- Sc6MoO12 (R-3): r²SCAN ρ 4.31 g/cm3, energy above the lowest-energy combination of other phases 9 meV per atom, crystal binding energy relative to isolated atoms 6.86 eV per atom
- L21 Co<sub>2</sub>ZnGe: r²SCAN ρ 9.22 g/cm3, energy above the lowest-energy combination of other phases 52 meV per atom, crystal binding energy relative to isolated atoms 3.71 eV per atom, electronic DOS g(E<sub>F</sub>) 0.34 per eV per atom